Computed values

interstitial H near the SiO₂/Al₀.₂₅Ga₀.₇₅N interfaces on both polar faces, N-face (000-1) Al₀.₂₅Ga₀.₇₅N against SiO₂, interface 2, 2.6 Å into the Al₀.₂₅Ga₀.₇₅N, neighbours 1 N (charge +1) or 3 Al (charge -1)
functional: hybrid DFT (HSE06)
remark: one site in one model; shallow levels aren't counted; its depth differs with its charge
stable defect charge at EF − EV = 0, with EV that of Al₀.₂₅Ga₀.₇₅N: 1 e
thermodynamically stable charge state at EF = E_CBM in Al₀.₂₅Ga₀.₇₅N: -1 e